Computed values

| crystal | symmetry | case | experiment | functional | result |
|---|---|---|---|---|---|
| Co2FeSi | F-43m | (111) slab | - | r2SCAN | γ_surf 2.3 J/m² |
| Al2TeTi4 | P4/nmm | - | - | r2SCAN | density ρ 5.11 g/cm³; signed distance to the hull of all other phases (positive above) 41 meV per atom; cohesive energy 4.51 eV per atom; total DOS at the Fermi energy 0.65 per eV per atom |
| C3Cr4Ga2Ge2V | R3m | - | - | LDA | modulus of rigidity (G) 96 GPa; Young's modulus 247 GPa |
| Se2TeZn3 | P3m1 | - | - | r2SCAN | modulus of rigidity (G) 28 GPa; Young's modulus 73 GPa |
| Au2Ni9O13 | Pm | - | - | r2SCAN | V/N 10 Å3/atom |
| Mo3S16Se8W5 | C2 | - | - | HSE06+D3 | formation energy -0.6 eV per atom |
| AlIn2Rh3 | P2/m | - | - | r2SCAN | formation energy -0.7 eV per atom |
| GaInRh2 | Fm-3m | - | - | r2SCAN | density ρ 10.77 g/cm³; signed distance to the hull of all other phases (positive above) 68 meV per atom; cohesive energy 4.59 eV per atom; total DOS at the Fermi energy 0.50 per eV per atom |
| Hf3Os2Tl | P4/mmm | - | - | r2SCAN | formation energy -0.5 eV per atom |
| C2OTi4 | C2/m | (201) slab | - | r2SCAN | workfunction 3.7 eV |
| Hf6C5H | C2/m | - | - | r2SCAN | V/N 12 Å3/atom |
| N6Th3Y2 | C2/m | - | - | r2SCAN | V/N 18 Å3/atom |
| F4Li2Zn | Fd-3m | (310) slab | - | r2SCAN | γ_surf 0.6 J/m² |
| Cs2SrF4 | I4/mmm | - | - | r2SCAN | bulk modulus B 34 GPa |
| C4S6 | P21/c | - | - | HSE06 | calculated minimum direct band gap 2.35 eV |
| scandium orthoaluminate | P63cm | point defect V(O) | - | r2SCAN, against HSE06's band edges | acceptor energy level EA measured from the top of the valence band 5.72 eV |
| AlCuS3Zn | C2221 | - | - | r2SCAN | density ρ 3.70 g/cm³; signed distance to the hull of all other phases (positive above) 45 meV per atom; cohesive energy 3.90 eV per atom |
| ZrSb2O7 | C2/c | (100) surface | - | r2SCAN | γ_surf 1.0 J/m² |
| BeCd2HgO4 | Pmn21 | - | - | r2SCAN | formation energy -1.4 eV per atom |
| Th2Ge3Te | Ama2 | - | - | r2SCAN | formation energy -0.9 eV per atom |
| Ba4O8TeV2 | C2/m | (001) slab | - | r2SCAN | γ_surf 0.2 J/m² |
| triclinic niobium trisulphide | - | - | - | r2SCAN+rVV10 | magnetic moment 0.0 μB per atom |
| BiC12Ti13 | P3m1 | - | - | PBEsol | formation energy -0.8 eV per atom |
| LaB6 | Pm-3m | - | density = 4.72 g/cm³ (cubic, CsCl type), cohesive energy = 6.249 eV per atom (atomisation enthalpy at 298 K, laser-induced fluorescence) | r2SCAN | density ρ 4.73 g/cm³; cohesive energy 6.50 eV per atom; total DOS at the Fermi energy 0.113 per eV per atom |